First-principles data

## cobalt disilicide [Fm-3m], one excess Rh atom, having taken the site of one Co, which it pushed off
DFT (r2SCAN) results
remark: not checked against measurements
defect formation energy relative to the lowest-energy Rh site at the Co-rich limit where a native defect becomes spontaneous: 0.03 eV
defect formation energy relative to the lowest-energy Rh site at the Si-rich limit where a native defect becomes spontaneous: 0.96 eV
formation energy relative to the most stable Rh site, at the midpoint of the chemical potential range: 0.50 eV